Simulation summary

Ru(acac)2(CO)2* ⟶ Ru(acac)2(CO)* + CO* over Ru(10-15) at a precoverage of 5.9 Al nm⁻², 1.69 nm² cell, acac: acetylacetonate by rev-vdW-DF2 (remark: this method missed its lab check on clean surfaces' barriers) → forward activation barrier from the adsorbed reactant 1.04 eV, apparent activation barrier, referenced to the gas-phase reactant -3.50 eV
GaN (gallium(III) nitride) (P63mc, #186), Zn replacing Ga at an edge-type threading dislocation with an a-type Burgers vector, Burgers vector 1/3⟨11-20⟩, line along [0001], glide plane (1-100), core structure: 5/7 ring, one defect per 10.4 Å of line by DFT (r2SCAN) → distance between zinc and its closest atom in the bulk, charge -1 2.02 angstrom, Lowdin charge of Zn, bulk defect in charge state -1 1.50 e
wurtzite AlN (P63mc), Co on Al's site, charge -1, spin 3/2, about C3v symmetry, nucleus: Al with 4 N at 1.84 to 1.91 Å, 3.06 Å from the atom with the most spin, mean of 3 alike by r2SCAN on HSE06 geometries (remark: the isotropic part lacks core polarization) → isotropic ²⁷Al HFCC 1.57 MHz, axial part b of the aluminum-27 hyperfine interaction (A∥ = A_iso + 2b) 0.64 MHz
SiHCl3* → SiHCl2* + Cl* on a NiSi(111) slab (Ni/Si-terminated) with a preadsorbed EtCp coverage of 1.9 nm⁻², simulation cell of 1.54 nm² in the surface plane by rev-vdW-DF2 (remark: the layer rearranges into a higher form than its reference, and a lower one may exist) → breaking Si-Cl bond distance at the TS 2.17 angstrom, ν‡ (magnitude of the imaginary frequency, fixed slab) 163 cm^-1, q_ads(TS), net Bader charge -0.28 e, zero-point energy correction to the forward activation energy -0.04 eV
a-In–Ga–Zn–O with cation ratio In:Ga:Zn = 1:1:2, O atom (bonded to 2 In and 2 Zn; 3.19 Å from the defect) at an O vacancy with one H 4.3 Å away (charge -1; as H on metal; the missing O was bonded to 2 In and 2 Zn; the metals nearest to the vacant site are In at 1.7 Å, Zn at 1.9 Å, Zn at 2.0 Å, Zn at 2.6 Å and Zn at 3.3 Å) by DFT (r2SCAN) (remark: not checked against measurements; a learned potential made the glass; it may ionize in a larger cell; metals trap two of the electrons, and in HSE06 such forms are almost never as stable as charge +1; includes a lasting rearrangement of the glass; without the cell's charged background, about 0.2 eV higher per unit of positive charge; with the core hole its sign may differ) → initial-state contribution to the O 1s binding energy shift from the average over O atoms in the defect-free film -0.15 eV, O 1s binding energy shift in the initial-state approximation, relative to the same atom without the defect -0.22 eV
2H-WSe2 (P63/mmc), Cr on W's site by DD-RSH-CAM (remark: this method missed its lab check on levels) → no-phonon line energy for hole trapping by the defect in charge state -1 0.87 eV, structural relaxation energy after a defect of charge -1 captures a hole 0.09 eV, mean energy of the phonons coupled to hole capture by a centre of charge -1 19 meV, lower bound on the Huang–Rhys factor S for hole capture in charge state -1 4.9, classical nonradiative hole-trapping barrier (defect charge -1 before capture) 1.68 eV, vertical emission energy for radiative hole capture by the -1 state 0.78 eV
monoclinic HfO2 (P21/c), S on O's site next to a vacancy of O, charge +1, spin 1/2, on the O site with 3 Hf at a mean 2.08 Å and the O site with 3 Hf at a mean 2.08 Å, about C1 symmetry, nucleus: Hf with 5 O at 2.07 to 2.16 Å and 1 S at 2.37 Å, 3.56 Å from the atom with the most spin by hybrid DFT (HSE06) (remark: hardly checked against measurements for such a metal; the orbital term is left out, and may be large; the isotropic part lacks core polarization) → principal component of A(¹⁷⁷Hf) with the smallest absolute value 1.73 MHz, ¹⁷⁷Hf A-tensor eigenvalue of intermediate magnitude 4.62 MHz, ¹⁷⁷Hf HFC principal value A_ii (greatest in magnitude) 17.9 MHz
interstitial O in amorphous InGaZnO4 (cooled at 270 K/ps), at a site where it rests at charge 0 as a peroxide ion, with O bonded to In at 2.15 Å, In at 2.21 Å, Zn at 2.36 Å, and O bonded to Zn at 1.99 Å, Zn at 2.12 Å, Fermi level at the conduction band minimum, against ½O2 by DD-PBE0 (remark: a learned potential made the glass; not checked against measurements, and a related check on crystals missed; a single hole may be bound too weakly; one site in one model; a lower form of another sort isn't counted) → formation energy at charge -1 -0.05 eV